First-principles data

Al2GeSe in I-42d, hole-type charge carriers by r²SCAN + spin-orbit coupling => maximum PF/τ at 300 K 30 ×10¹⁰ W/(m K² s), maximum PF/τ at 600 K 61 ×10¹⁰ W/(m K² s), maximum PF/τ at 900 K 82 ×10¹⁰ W/(m K² s)
BiGeF7 in P21, hole-type charge carriers by r²SCAN + spin-orbit coupling => maximum PF/τ at 300 K 6.1 ×10¹⁰ W/(m K² s), maximum PF/τ at 600 K 15 ×10¹⁰ W/(m K² s), maximum PF/τ at 900 K 21 ×10¹⁰ W/(m K² s)
Ga2Te2S in Imm2, electrons by r²SCAN + spin-orbit coupling => maximum power factor per unit relaxation time (PF/τ) for Seebeck magnitudes ≥ 100 μV/K at 300 K 7.4 ×10¹⁰ W/(m K² s), maximum power factor per unit relaxation time (PF/τ) for Seebeck magnitudes ≥ 100 μV/K at 600 K 59 ×10¹⁰ W/(m K² s)
InYBa2S5 in Cmc21, n-type conduction by HSE06 + spin-orbit coupling => maximum power factor per unit relaxation time (PF/τ) for Seebeck magnitudes ≥ 100 μV/K at 300 K 2.6 ×10¹⁰ W/(m K² s), maximum power factor per unit relaxation time (PF/τ) for Seebeck magnitudes ≥ 100 μV/K at 600 K 10 ×10¹⁰ W/(m K² s)
GaBe2CuTe4 in I-42m, n-type conduction by HSE06 + spin-orbit coupling => maximum PF/τ at 300 K 3.2 ×10¹⁰ W/(m K² s), maximum PF/τ at 600 K 12 ×10¹⁰ W/(m K² s), maximum PF/τ at 900 K 25 ×10¹⁰ W/(m K² s)
ZrS2 in P63mc, electrons by HSE06 + spin-orbit coupling => maximum PF/τ at 300 K 39 ×10¹⁰ W/(m K² s), maximum PF/τ at 600 K 82 ×10¹⁰ W/(m K² s), maximum PF/τ at 900 K 120 ×10¹⁰ W/(m K² s)
pyrite-type CdO2, hole-type charge carriers by HSE06 + spin-orbit coupling => maximum power factor per unit relaxation time (PF/τ) for Seebeck magnitudes ≥ 100 μV/K at 300 K 17 ×10¹⁰ W/(m K² s)
ZnSr2P2 in Cmc21, n-type conduction by HSE06 + spin-orbit coupling => maximum PF/τ at 300 K 6.3 ×10¹⁰ W/(m K² s), maximum PF/τ at 600 K 18 ×10¹⁰ W/(m K² s), maximum PF/τ at 900 K 33 ×10¹⁰ W/(m K² s)